amorphous 5:1:6 indium-gallium-zinc oxide, O atom (bonded to 4 Zn; 3.09 Å from the defect) at an O vacancy holding one H (charge +1; as H on metal; the missing O was bonded to 2 In and 2 Zn; nearest metals Zn at 2.2 Å, In at 2.2 Å, Zn at 2.6 Å, Zn at 2.6 Å and In at 2.7 Å) by LAK on r²SCAN geometries (remark: such values missed their lab check; a learned potential made the glass) => ¹⁷O C_Q -2.52 MHz